| crystal | space group | system | functional | remark | result |
|---|---|---|---|---|---|
| isolated neutral Mg–Re diatomic system | - | lowest state found, referenced to the free atoms | scalar-relativistic r²SCAN | not checked against measurements; lacks spin-orbit coupling, which matters here | interatomic potential at 0.9 Å 167.1 eV; interatomic potential at 1 Å 108.8 eV; interatomic potential at 1.1 Å 71.02 eV; interatomic potential at 1.2 Å 46.34 eV; interatomic potential at 1.3 Å 30.85 eV; interatomic potential at 1.4 Å 21.02 eV |
| amorphous InGaZnO4 | - | In atom (bonded to 5 O; to 6 O without the defect; 2.37 Å from the defect) at an O vacancy (charge +2; the missing O was bonded to 2 In and 2 Zn; nearest metals Zn at 2.2 Å, In at 2.4 Å, In at 2.4 Å, Ga at 3.0 Å and Zn at 3.5 Å) | LAK on r²SCAN geometries | such values missed their lab check, which had only other elements; a learned potential made the glass; includes a lasting rearrangement of the glass | ¹¹⁵In quadrupolar coupling constant C_Q 327 MHz |
| gas-phase reaction Hf(NMe2)3(NEt2) → Hf(NMe2)2(NEt2) + NMe2 | - | - | a collision-limit estimate on ωB97M(2)//PBE0-D3(BJ) | not checked against measurements | upper limit of log10 k∞ (k∞ in s⁻¹) at 200 °C -23.9; upper limit of log10 k∞ (k∞ in s⁻¹) at 300 °C -16.2; upper limit of log10 k∞ (k∞ in s⁻¹) at 400 °C -10.9 |
| the asymmetric 43.2° grain boundary (5 -8 4)/(-10 -2 1) (Σ35) in CsCl-type RuAl | - | - | DFT-r2SCAN | not checked against measurements | excess energy of the grain boundary per unit area 1.72 J/m2 |
| the reaction cyclo[CH2CH2CHCHCH]* → CpH* + H* on Ir(111) | - | - | harmonic transition-state theory on rev-vdW-DF2 | this method missed its lab check on barriers | log10 of the forward rate constant in s⁻¹ at 200 °C 10.3; log10 of the forward rate constant in s⁻¹ at 300 °C 10.7; log10 of the forward rate constant in s⁻¹ at 400 °C 11.1; base-10 logarithm of the per-site reverse rate constant in s⁻¹ at 300 °C and unit coverages 5.6 |
| non-crystalline In–Ga–Zn oxide with [In]:[Ga]:[Zn] = 3:2:1 | - | O atom (bonded to 3 In and 1 Ga; 2.97 Å from the defect) at an O vacancy holding one H (charge +1; as H on metal; the missing O was bonded to 3 In and 1 Ga; nearest metals In at 1.9 Å, In at 2.2 Å, In at 2.6 Å, Ga at 2.7 Å and In at 3.8 Å) | DFT-r2SCAN | not checked against measurements; a learned potential made the glass; without the cell's charged background, about 0.2 eV higher per unit of positive charge; with the core hole its sign may differ | initial-state O 1s core-level shift (CLS) from the mean O binding energy in the defect-free film -0.27 eV; ΔEB(O 1s, initial state) with respect to the same site in the defect-free cell -0.03 eV |
| monoclinic HfO₂ | - | La_Hf-Vac_O pair, charge +2, spin 1/2, on the O site with 3 Hf at a mean 2.08 Å, about C1 symmetry, nucleus: Hf with 7 O at 2.04 to 2.21 Å, 2.19 Å from the atom with the most spin | r²SCAN on HSE06 geometries | the isotropic part lacks core polarization | isotropic hyperfine coupling constant of ¹⁷⁷Hf -14.1 MHz; ¹⁷⁷Hf dipolar HFC A_dip (A∥ = A_iso + 2A_dip) -0.68 MHz |
| alpha-quartz SiO₂ | P3₂21, trigonal | Oᵢ-Oᵢ pair, charge 0, spin 1, about C1 symmetry, nucleus: O with 2 Si at 1.62 Å, 2.78 Å from the atom with the most spin | DFT-HSE06 | - | smallest-magnitude principal value of the ¹⁷O hyperfine tensor -0.89 MHz; ¹⁷O HFC principal value Aii (second largest in magnitude) -1.01 MHz; ¹⁷O principal hyperfine coupling constant (largest in magnitude) -2.89 MHz; core spin-polarisation contribution to A_iso(¹⁷O) 0.25 MHz |
| EtSH adsorbed on bare W(110) | - | coverage 0.88 per nm², intact | rev-vdW-DF2 | the same calculation in r2SCAN+rVV10 missed its lab check; at best metastable, as a reacted form is lower in r2SCAN+rVV10 | E_slab+ads − E_slab − E_ads,free -1.76 eV |
| Cu monomer on Ta(110) with a quarter of the first-layer atoms replaced by Ti | - | - | transition-state theory on r²SCAN+rVV10 with PBEsol's prefactor | not checked against measurements; the slab's magnetism may be an artefact; the added element's arrangement is assumed | hop frequency per pathway in the easiest direction at 25 °C 380000 s⁻¹; hop frequency per pathway in the easiest direction at 100 °C 8.2e+06 s⁻¹; hop frequency per pathway in the easiest direction at 250 °C 2.7e+08 s⁻¹; hop frequency per pathway in the easiest direction at 400 °C 1.9e+09 s⁻¹ |
| CH₃CH₂CH₂(ads) → CH₃CH₂CH(ads) + H(ads) on the Rh(111) surface | - | - | r²SCAN+rVV10//rev-vdW-DF2 | the same calculation in rev-vdW-DF2 missed its lab check; the slab's lower magnetic state isn't used | activation energy (Ea) relative to the adsorbed reactant state 0.24 eV |
| wurtzite Al0.67Sc0.33N with Ga on 16.7% of the cation sites | - | (0001) film at -1% biaxial strain, one quasi-random Al24Sc16Ga8N48 cell, uniform polarization reversal through the layered hexagonal structure | DFT-r2SCAN | not checked against measurements | ferroelectric switching barrier 343.7 meV per formula unit; ΔE(reversed − initial), same dopant site occupancy 1.6 meV per formula unit |
| MoOCl₃ adsorbed on the Si-terminated (101̄1) surface of hexagonal MoSi₂ | - | - | r²SCAN+rVV10//rev-vdW-DF2 | the same calculation in rev-vdW-DF2 missed its lab check; some starts fell apart, so it may be short-lived | chemisorption or physisorption energy (negative if bound) -3.26 eV; E_f (vs. Mo(s), HCl(g), H₂O(g), H₂(g)) -3.73 eV |
| the gas-phase reaction Si(CH3)3(N(CH3)2) + C6H5OH → Si(CH3)3(OC6H5) + HN(CH3)2 | - | second reactant: a molecular model of a phenolic hydroxyl; surface modeled: an oxidised carbon mask, or a resist | transition-state theory with Eckart tunneling on PW6B95-D3(BJ)//ωB97X-D3(BJ) | not checked against measurements; part of the path wasn't followed, so the barrier may be higher | log10(k∞/cm³ molecule⁻¹ s⁻¹) at 100 °C -23.5; log10(k∞/cm³ molecule⁻¹ s⁻¹) at 200 °C -22.1; log10(k∞/cm³ molecule⁻¹ s⁻¹) at 300 °C -21.1; log10(k∞/cm³ molecule⁻¹ s⁻¹) at 400 °C -20.4 |
| amorphous In-Ga-Zn oxide (In:Ga:Zn = 4:1:1) | - | In atom (bonded to 5 O; 3.85 Å from the defect) at an O vacancy (charge +2; the missing O was bonded to 3 In and 1 Ga; nearest metals Ga at 2.1 Å, In at 2.5 Å, In at 2.5 Å, In at 2.6 Å and Zn at 2.8 Å) | DFT-r2SCAN | such values missed their lab check, which had only other elements; a learned potential made the glass; the sign means little, as η is near 1 | ¹¹⁵In quadrupolar coupling constant C_Q -373 MHz; electric-field-gradient (EFG) asymmetry η 0.93 |
| monoclinic ZrO₂(1̄11), hydroxylated (4.5 bridging OH per nm²) | - | reaction O-H* + MoO2Br2 → O-MoO2Br* + HBr, cell footprint 1.33 nm² | rev-vdW-DF2//r²SCAN+rVV10 | r2SCAN+rVV10 missed its lab check on barriers; includes a rearrangement of the surface; the adsorbed molecule has a nearly broken bond | activation barrier from the adsorbed state 0.49 eV |
| parallel bilayer of CdI2-type ZnCl2 on H-MoTe2 midway between AbA BcA and AbA CaB stacking | - | stacking written from the bottom layer up, anion sites capitalized, lattice mismatch fully accommodated by strain | rev-vdW-DF2 | not checked against measurements | Δφ (electrostatic potential in vacuum, above minus below) 115.1 mV |
| non-crystalline In–Ga–Zn oxide with [In]:[Ga]:[Zn] = 3:1:2 | - | O atom (neighbours Zn at 1.96 Å (which has 4 O), Zn at 1.97 Å (4 O), In at 2.21 Å (6 O), Zn at 2.27 Å (5 O); 2.59 Å from the defect) at interstitial H (charge -1; as H on metal; nearest metals Ga at 1.6 Å, Zn at 2.1 Å, In at 3.1 Å, Zn at 3.2 Å and In at 3.3 Å) | LAK ΔSCF on r²SCAN geometries | not checked against measurements; a learned potential made the glass; usually not the lowest form at this charge; includes a lasting rearrangement of the glass; without the cell's charged background, about 0.2 eV higher per unit of positive charge | O 1s chemical shift in binding energy, referenced to the average of all O sites in the defect-free film -0.66 eV |
| non-crystalline In–Ga–Zn oxide with [In]:[Ga]:[Zn] = 1:3:2 | - | In atom (bonded to 5 O; 2.69 Å from the defect) at interstitial H (charge +1; as a hydroxyl; nearest metals Ga at 2.4 Å, In at 2.7 Å, In at 2.7 Å, Ga at 3.0 Å and Zn at 3.3 Å) | HSE06 on r²SCAN geometries | such values missed their lab check, which had only other elements; a learned potential made the glass | ¹¹⁵In quadrupolar coupling constant C_Q 166 MHz |
| 6-cation-layer α-Ga₂O₃(112̄0) slab (corundum, R3̄c) in vacuum | - | indices based on a 5.0 × 5.0 × 13.4 Å unit cell, bare surfaces | r²SCAN+rVV10 | the same calculation in HSE06 missed its lab check; the k-mesh can miss a band edge | ionisation energy from the bulk band edge (mean of both faces) 8.35 eV |
| reaction Al(Me-amd)(CH3)* → Al(CH3)* + Me-amd* on Ru(10-15) | - | Me-amd: N,N'-dimethylacetamidinate | optB88-vdW//rev-vdW-DF2 | this method puts whole depositions too far uphill | ΔE of reaction with adsorbates at infinite separation -0.38 eV |
| gas-phase reaction SiF4 + H2S → SiF3(SH) + HF | - | - | ωB97M-V//PBE0-D3(BJ) | not checked against measurements; the barrier from the reactants' complex may be much higher | apparent enthalpy barrier of the single step at 298 K, relative to infinitely separated reactants 165.1 kJ/mol; one-step free-energy barrier at T = 298 K and p = 1 bar, measured from the isolated reactants 205 kJ/mol; one-step free-energy barrier at T = 500 K and p = 1 bar, measured from the isolated reactants 233 kJ/mol; one-step free-energy barrier at T = 700 K and p = 1 bar, measured from the isolated reactants 260 kJ/mol |
| the gas-phase dissociative electron attachment e⁻ + C6F14 → CF3CF2CFCF2CF2CF3⁻ + F | - | parent molecule: perfluorohexane | B2GP-PLYP-D3(BJ)//ωB97X-D3(BJ) | not checked against measurements | thermodynamic threshold energy at 0 K 1.91 eV |
| an isolated pair of neutral C and Ni atoms | - | lowest electronic state found, relative to the separate atoms | scalar-relativistic LDA | not checked against measurements | interatomic potential at 1.4 Å -5.277 eV |